Simulation summary

* In₄P₂BiSb [R3m]: MACE-MPA-0 (machine-learned potential) lowest optical phonon at the zone centre (negative if imaginary) 25.25 cm⁻¹
* Ni2MnSi [Fm-3m]: GGA-PBE energy of formation -0.35 eV/atom
* MnFeNi2 [Pmmm]: LAK density of states within about 0.4 eV of the Fermi level 0.491 states/eV per atom, largest spin moment on one atom 3.571 μB
* CuS [P42/mmc]: GGA-PBE density of states within about 0.2 eV of the Fermi level 0.398 states/eV per atom, mean Fermi velocity 6.140 10⁵ m/s
* indium monoselenide (InSe), two-dimensional structure, -1.6% in-plane uniaxial strain perpendicular to the shortest lattice vector: GGA-PBE energy relative to the unstrained cell 1.332 meV/atom, uniaxial stress, positive in tension -0.742 N/m
* InGa₂N₃ [Cmc2₁], uniaxial strain ∥ [100]: -1%: PET-OMAD-S (machine-learned potential) energy relative to the unstrained cell 0.902 meV/atom, uniaxial stress, positive in tension -2.290 GPa
* CdZnGeO₄ [Imma], biaxial ε_∥ = +0.5%, (010) plane: GGA-PBEsol longest distance from O to its first shell of neighbours 2.216 Å, strain normal to the (010) plane -0.533 %
* TiWO5 [Pmn21]: GGA-PBEsol lattice constant a 3.789 Å, lattice constant b 3.860 Å, lattice constant c 12.53 Å, density 5.647 g/cm³, mean distance to the nearest neighbour 1.810 Å, shortest distance from Ti to its first shell of neighbours 1.697 Å
* ZrGe₃O₈ [C222], biaxial ε_∥ = -1%, (100) plane: HSE06@PBE calculated smallest direct gap 4.375 eV
* In₃GaP₄ [Cm]: vdW-DF-cx (remark: doubtful: it includes the strain energy of another functional's geometry) energy of formation -0.22 eV/atom
* MgCdSSe [R3m], uniaxial strain ∥ [112̄0]: +1.5%: PET-OMat-S+D3(BJ) (machine-learned potential) volume 25.5 Å³/atom
* VTiCN [P4/mmm], [001]–[110] shear strain: +1.2%: GFN1-xTB (tight binding) energy relative to the unstrained cell 0.483 meV/atom, shear stress 1.429 GPa
* wurtzite SiGe [P63mc]: GGA-PBE lowest optical phonon at the zone centre (negative if imaginary) 70.89 cm⁻¹
* cubic SrVO₃: GGA-PBEsol density of states within about 0.2 eV of the Fermi level 0.312 states/eV per atom, largest spin moment on one atom 0.000 μB
* SnSi₃C₄ [Cm]: GFN1-xTB (tight binding) calculated smallest direct gap 2.745 eV
* In₃Al₂GaP₃As₃ [Cm], under uniaxial strain of -3% in the [001] direction, other dimensions fixed: GGA-PBE hole mass (harmonic mean over directions) 0.212 m_e, energy relative to the unstrained cell 8.450 meV/atom, uniaxial stress, positive in tension -3.688 GPa